First-principles data

The neutral Fe vacancy (V_Fe) in Fe₂IrCo₅ in I4/mmm (32-atom supercell) was studied in r2SCAN meta-GGA, where its N(E) within ~0.4 eV of EF equals 0.694 states/eV per atom, its spin polarization near the Fermi level equals -64.96 %, its net magnetic moment of the simulation cell (spin only) equals 61.88 μ_B and its largest local spin magnetic moment μ_spin equals 3.031 μ_B.
Within AM05, Al substituting for Si (site 2 of 4) in TaW4Ge2Si8 in I4/mmm (12.5% Al) is found to have a N(E) within ~0.4 eV of EF of 0.244 states/eV per atom.
Within DFT-LDA, YSi₃ in I4/mmm is found to have a N(E) within ~0.4 eV of EF of 0.370 states/eV per atom.
Within r2SCAN meta-GGA, C substituting for N in In5N2As3 in Cm (1 in 6) is found to have a N(E) within ~0.4 eV of EF of 0.162 states/eV per atom.
Within rVV10, an I substitutional on Te (I_Te) (site 3 of 4) in TiMo₃Te₈ in Pmm2 (sublattice concentration 1/16) is found to have a N(E) within ~0.4 eV of EF of 0.411 states/eV per atom.
Within r2SCAN meta-GGA, a Mo substitutional on Nb (Mo_Nb) in ZrNbAlC in P6₃mc (sublattice concentration 1/8) is found to have a N(E) within ~0.4 eV of EF of 0.354 states/eV per atom.
Within HSE06 hybrid DFT, YIrZn in P31m is found to have a N(E) within ~0.4 eV of EF of 0.383 states/eV per atom.
A Ga substitutional on Cu (Ga_Cu) in Ca₂CuO₃ in Immm (sublattice concentration 1/5) was studied in r2SCAN+SOC, where its N(E) within ~0.4 eV of EF equals 0.150 states/eV per atom.
The neutral W vacancy (Vac_W) (16-fold site) in V₉W₄ in R3̄m (52-atom supercell) was studied in HISS, where its N(E) within ~0.4 eV of EF equals 0.499 states/eV per atom.
Within HISS, the neutral Te vacancy (V_Te) (site 5 of 5) in Zr₃SeTe₅ in P3m1 (36-atom supercell) is found to have a N(E) within ~0.4 eV of EF of 0.238 states/eV per atom.
Within HSE06 hybrid DFT, a Co substitutional on Ga (Co_Ga) in Cr₂GaC MAX phase (sublattice concentration 1/8) (remark: doubtful: the cell isn't fully relaxed) is found to have a N(E) within ~0.4 eV of EF of 0.278 states/eV per atom, a spin polarization near the Fermi level of -10.00 %, a net magnetic moment of the simulation cell (spin only) of 38.95 μ_B and a largest local spin magnetic moment μ_spin of 2.570 μ_B.
Sb substituting for S (site 2 of 3) in Mo3VS6Se2 in P-6m2 (1 in 18) was studied in r2SCAN+rVV10, where its N(E) within ~0.4 eV of EF equals 0.206 states/eV per atom, its spin polarization near the Fermi level equals -1.89 %, its net magnetic moment of the simulation cell (spin only) equals 3.484 μ_B and its largest local spin magnetic moment μ_spin equals 1.026 μ_B.
Within r2SCAN+D3(BJ), NbW₃S₆Te₂ in Cm is found to have a N(E) within ~0.4 eV of EF of 0.279 states/eV per atom.
Within r2SCAN meta-GGA, neutral interstitial Ga (Gaᵢ) in Ca₂AuGa in Fm3̄m (32-atom supercell) is found to have a N(E) within ~0.4 eV of EF of 0.523 states/eV per atom.
Ti₂ZrMoSe₆S₂ in C2 was studied in r2SCAN meta-GGA, where its N(E) within ~0.4 eV of EF equals 0.307 states/eV per atom, its spin polarization near the Fermi level equals 58.15 % and its largest local spin magnetic moment μ_spin equals 1.494 μ_B.
GdSn₃ in P4/mmm was studied in PBEsol+U, where its N(E) within ~0.4 eV of EF equals 0.498 states/eV per atom and its largest local spin magnetic moment μ_spin equals 6.948 μ_B.